Calculated properties

wurtzite aluminum nitride [P63mc], complex formed by Ge at the Al position and Be at the Al position, charge -1, spin 1/2, about Cs symmetry, nucleus: Al with 4 N at 1.89 to 1.90 Å, 5.19 Å from the atom with the most spin, mean of 2 alike by DD-PBE0 on HSE06 geometries (remark: this charge is never the stable one; rough, as it's sensitive to the k-mesh; the isotropic part lacks core polarization) -> isotropic ²⁷Al hyperfine coupling a 20.4 MHz, axial ²⁷Al hyperfine coupling b (A∥ = a + 2b) 0.50 MHz
alpha-aluminium oxide [R-3c], complex formed by C at the Al position and C at the Al position, charge +3, spin 1/2, about C1 symmetry, nucleus: Al with 5 O at 1.82 to 1.99 Å, 1.99 Å from the atom with the most spin by r2SCAN on HSE06 geometries (remark: the isotropic part lacks core polarization) -> isotropic ²⁷Al hyperfine coupling a -12.9 MHz, axial ²⁷Al hyperfine coupling b (A∥ = a + 2b) 0.76 MHz